compound  symmetry  case  method  remark  result
Sc2Pt5Ge  Pbam, no. 55  substitutional zirconium impurity at the scandium site (ZrSc), sublattice concentration 1/8  DFT-r2SCAN  -  electronic density of states near the Fermi level (within about 0.4 eV) 0.538 states/eV per atom
cubic NbC  -  substitutional nitrogen impurity at the carbon site (NC), N doping level: 25%  DFT (LDA)  -  electronic density of states near the Fermi level (within about 0.4 eV) 0.386 states/eV per atom
Nb2V5Mo5  C2/m  neutral V vacancy (next to 6 Mo, 4 Nb and 4 V), 36-atom cell  DFT-HSE06  -  electronic density of states near the Fermi level (within about 0.4 eV) 0.757 states/eV per atom
Y2Sc2In2O  I4/mmm, no. 139  substitutional tungsten impurity at the scandium site (WSc), W doping level: 10%  DFT (LDA)  doubtful: the average over energy may be far from the value at the Fermi level itself, and can even change the other way  electronic density of states near the Fermi level (within about 0.4 eV) 0.608 states/eV per atom
CrN  I4/mmm, no. 139  substitutional antimony impurity at the chromium site (SbCr), sublattice concentration 1/16  DFT-HSE06  -  electronic density of states near the Fermi level (within about 0.4 eV) 0.136 states/eV per atom; spin polarization near the Fermi level -19.45 %; total magnetic moment per cell 2.067 Bohr magnetons; largest local spin magnetic moment μ_spin 2.756 Bohr magnetons
La2Pt6PdB  R-3m, no. 166  substitutional gallium impurity at the platinum site (GaPt), sublattice concentration 1/24  rev-vdW-DF2  -  electronic density of states near the Fermi level (within about 0.4 eV) 0.470 states/eV per atom
Sr3CaIr2Au2In8  Cm, no. 8  -  HISS  -  electronic density of states near the Fermi level (within about 0.4 eV) 0.370 states/eV per atom
Mg5PbNb2Ir8  P4/mmm, no. 123  dopants far apart  r2SCAN+SOC  doubtful: the average over energy may be far from the value at the Fermi level itself, and can even change the other way  electronic density of states near the Fermi level (within about 0.4 eV) 0.358 states/eV per atom
FeGa  R-3m, no. 166  substitutional ruthenium impurity at the iron site (RuFe) (site 1 of 3), sublattice concentration 1/13  DFT-HSE06  -  electronic density of states near the Fermi level (within about 0.4 eV) 0.295 states/eV per atom; spin polarization near the Fermi level -37.27 %; largest local spin magnetic moment μ_spin 3.071 Bohr magnetons
kusachiite (Bi2CuO4)  -  substitutional platinum impurity at the bismuth site (PtBi), sublattice concentration 1/8  WC  not the ground state  electronic density of states near the Fermi level (within about 0.4 eV) 0.351 states/eV per atom; total magnetic moment per cell 0.001 Bohr magnetons; largest local spin magnetic moment μ_spin 0.002 Bohr magnetons
MgPd3In3  R-3m, no. 166  substitutional silver impurity at the indium site (AgIn), sublattice concentration 1/12  DFT-PBEsol  -  electronic density of states near the Fermi level (within about 0.4 eV) 0.387 states/eV per atom
RhAuCuZn  F-43m, no. 216  neutral gold-on-copper antisite defect (AuCu), supercell size: 32 atoms  r2SCAN+D3(BJ)  -  electronic density of states near the Fermi level (within about 0.4 eV) 0.276 states/eV per atom
TaAg2  P6/mmm, no. 191  -  SOGGA  -  electronic density of states near the Fermi level (within about 0.4 eV) 0.342 states/eV per atom
Ta3NbMoS10  R3m, no. 160  neutral sulfur-site vacancy (VS) (site 4 of 10), supercell size: 45 atoms  DFT (LDA)  -  electronic density of states near the Fermi level (within about 0.4 eV) 0.513 states/eV per atom
Ti2TaNb3  P-1, no. 2  -  DFT-HSE06  -  electronic density of states near the Fermi level (within about 0.4 eV) 1.134 states/eV per atom
TaRuPt2  P4/mmm  Mo substituting for Ta, 1 in 8  r2SCAN+rVV10+SOC  -  electronic density of states near the Fermi level (within about 0.4 eV) 0.548 states/eV per atom